Computed values

| formula | case | functional | remark | E − E_polar [meV per 4-atom cell] |
|---|---|---|---|---|
| an SnS-type monolayer of SnGeSeTe (Ge and Se above, Sn and Te below) | in a form that is relaxed from a start with the two planes slid opposite ways, and the metals close together between the chalcogens, on the polar form's lattice | PBEsol | not checked against measurements; the gap closes away from the polar form, so it's sensitive to the k-mesh | -66.27 |